## TlLi2IO6 in R3, no. 146
r2SCAN meta-GGA results
atomic volume: 11.1 Å^3/atom

## BiCo6Y12 in Im-3, no. 204
r2SCAN meta-GGA results
atomic volume: 24.5 Å^3/atom

## Al9Hf2Li in P4/mmm, no. 123
r2SCAN meta-GGA results
atomic volume: 16.5 Å^3/atom

## HfTiAl in P63/mmc
r2SCAN meta-GGA results
atomic volume: 18.1 Å^3/atom

## IrMg2Ge2 in P4/mbm, no. 127
r2SCAN meta-GGA results
atomic volume: 17.1 Å^3/atom

## Rh3CoTi4 in P4/mmm, no. 123
r2SCAN meta-GGA results
atomic volume: 14.4 Å^3/atom

## Ca2BiSb in R3m
r2SCAN+rVV10 results
atomic volume: 33.5 Å^3/atom

## Rb2HCl in R-3m, no. 166
r2SCAN+rVV10 results
atomic volume: 30.9 Å^3/atom

## LaMg4In2 in P42/mnm
r2SCAN meta-GGA results
atomic volume: 25.4 Å^3/atom

## PtNa3Sb2 in Immm, no. 71
r2SCAN+rVV10 results
atomic volume: 24.8 Å^3/atom

## C18H5F5 in P-1, no. 2
r2SCAN+rVV10 results
atomic volume: 11.6 Å^3/atom

## Li3PbF7 in Cm
r2SCAN meta-GGA results
atomic volume: 11.4 Å^3/atom

## MoCoSr2O6 in P21/c, no. 14
r2SCAN+U results
atomic volume: 12.4 Å^3/atom

## Rh9Nb2Sc in P4/mmm, no. 123
r2SCAN meta-GGA results
atomic volume: 14.6 Å^3/atom

## C15H14CuIN6O2 in P-1, no. 2
r2SCAN+rVV10 results
atomic volume: 10.5 Å^3/atom

## magnesium titanium phosphate in R-3, no. 148
r2SCAN meta-GGA results
atomic volume: 12.5 Å^3/atom